Ga4N3P (space group P3m1), Sn substituting for P, 1 in 4 by DFT-PBEsol (remark: doubtful: it includes the strain energy of another functional's geometry) => substitution energy 2.07 eV
cubic InRu (space group Pm-3m, No. 221), substitutional hafnium on the indium site (HfIn), 1/16 substitution by rev-vdW-DF2 (remark: doubtful: it includes the strain energy of another functional's geometry) => substitution energy -2.74 eV
tetragonal LaCoSi (100) (space group P4/nmm, No. 129), 10.0 Å slab by optB86b-vdW => density of states within about 0.2 eV of the Fermi level 0.566 states/eV per atom
orthorhombic BaPbHfZrO6 (space group Pmmm, No. 47) by DFT-r2SCAN => mean distance from Zr to its 6 nearest neighbours 2.090 Å